First-principles data

## GaAl₂BAs₄ (P3m1, trigonal)
PBEsol results
formation energy: -0.14 eV per atom

## Mg₂KInS₄ (I4̄2m, tetragonal)
r2SCAN results
formation energy: -1.33 eV per atom

## RbLiSnCl₆ (P312, trigonal)
PET-OMat-S (machine-learned potential) results
formation energy: -1.59 eV per atom

## MgAu₂GeS₄ (I4̄, tetragonal)
PBEsol+D3(BJ) results
formation energy: -0.45 eV per atom

## Ba2Ag2S2Se (C2/m)
N12 results
formation energy: -1.10 eV per atom

## Hf₃RhCu₂ (P4/mmm, tetragonal)
r2SCAN results
formation energy: -0.36 eV per atom

## PbHg₃S₄ (I4̄2m, tetragonal)
r2SCAN results
formation energy: -0.27 eV per atom

## Ta2NbGe6 (C222)
SevenNet-l3i5 (machine-learned potential) results
formation energy: -0.27 eV per atom

## Ti₂PdCu (P4/mmm, tetragonal)
RPA@r²SCAN results
formation energy: -0.28 eV per atom

## ZnNbF₆ (P312, trigonal)
r²SCAN+rVV10 results
remark: doubtful: a missing or small moment may come from starting with too little spin, or none
formation energy: -2.95 eV per atom

## SrY2Al9 (R-3m)
PBEsol results
formation energy: -0.35 eV per atom

## B3NP2 (Imm2)
PBEsol results
formation energy: -0.43 eV per atom